Task: estimate the rev-vdW-DF2 on r²SCAN+rVV10 geometries result for the reaction Si-C + HCl → Si-Cl + H-C of one molecule with one Si-C bond in a-SiC:H with 42 at.% H (modeled as Si40C44H60) (at one 1.88 Å bond picked as typical, with the attacked Si bonded to 4 C, and the leaving C to 2 H and 2 Si at angles of 107°, 108° and 111° to the bond) (remark: not checked against measurements; the glass is a bond-switching model).
Answer: energy of the molecule beside the bond before it reacts (relative to the free gas and the empty glass) -0.30 eV

Task: estimate the HSE06 result for Ga on Si's site next to Pt on Si's site in diamond cubic Si [Fd-3m] (in its lowest form at each charge) (remark: the spin is unsure).
Answer: lowest principal value of the elastic dipole (positive if it expands the crystal) (charge -1, Fermi level at the valence band top) -5.9 eV, middle principal value of the elastic dipole (positive if it expands the crystal) (charge -1, Fermi level at the valence band top) -3.7 eV and highest principal value of the elastic dipole (positive if it expands the crystal) (charge -1, Fermi level at the valence band top) 12.3 eV

Q: What does optB88-vdW//rev-vdW-DF2 give for CH3CHCH2 adsorbed on the Ir(100) surface (remark: the same calculation in rev-vdW-DF2 missed its lab check)?
A: The adsorption energy (negative if bound) is -1.65 eV and the formation energy (against CH4(g) and H2(g)) is 1.16 eV.

Q: What does r2SCAN give for Na segregated at the Σ5 (310)[001] symmetric tilt grain boundary in fcc Cu (substituting for Cu 2.1 Å from the boundary plane, one solute atom per 0.81 nm²) (remark: this method missed its lab check)?
A: The segregation energy from a substitutional site in bulk Cu (negative if bound) is -0.32 eV.